Simulation summary

tetragonal ZrTaC2 (space group P4/mmm), neutral vacant C site (Va_C) (next to 2 Ta and 4 Zr), referenced to the elemental phases, 32 atoms per supercell, biaxial ε∥ = -1.6% in (001) by DFT (PBE) => formation energy 0.77 eV